Computed values

Within rVV10, Al substituting for Mn in MnTe2 (space group P-3m1) (1 in 9) is found to have a N(E) within ~0.4 eV of E$_{F}$ of 0.584 states/eV per atom, a spin polarization ratio near the Fermi energy of 6.27 %, a cell spin magnetic moment of 24.1 μB and a largest local spin magnetic moment μ$_{spin}$ of 3.279 μB.

Within r2SCAN, a neutral vacant aluminum site in HfIrCoAl (space group F$\bar{4}$3m, no. 216) (vs. pure elements, 32 atoms/cell) is found to have an E$_{f}$ of 4.1 eV.

Sc$_{4}$Cu$_{2}$ZnAl(11$\bar{2}$0) (space group R$\bar{3}$m, no. 166) (film 4.6 angstroms in thickness) was studied in HSE06 (remark: doubtful: it includes the strain energy of another functional's geometry), where its surface formation energy equals 1.4 J m-2.

Ag$_{4}$Cu(101) (space group I4/m, no. 87) (film 10.0 angstroms in thickness) was studied in r2SCAN, where its surface formation energy equals 1.2 J m-2.

Within r2SCAN, a neutral vacant carbon site in VZrCN (space group R$\bar{3}$m, no. 166) (cell size N$_{atoms}$ = 32) (remark: doubtful: the average over energy may be far from the value at the Fermi level itself, and can even change the other way) is found to have a N(E) within ~0.4 eV of E$_{F}$ of 0.446 states/eV per atom.

Within r2SCAN, Sr2CaMgCl8 (space group Immm) is found to have a hole effective mass (harmonic mean over directions) of 2.301 m_0 and a mixing energy relative to SrCaCl$_{4}$ and SrMgCl$_{4}$ in the Cmmm structure of 2.294 meV per atom.

A substitutional hafnium impurity at the scandium site in ScCu$_{6}$Si$_{2}$ (space group P4/mmm, no. 123) (1-in-4 replacement) was studied in r2SCAN, where its N(E) within ~0.4 eV of E$_{F}$ equals 0.323 states/eV per atom.

Within LDA (VWN), MnCoPtAl(110) (space group F$\bar{4}$3m, no. 216) (film 8.4 angstroms in thickness) is found to have a N(E) within ~0.2 eV of E$_{F}$ of 0.664 states/eV per atom and a largest local spin magnetic moment μ$_{spin}$ of 3.564 μB.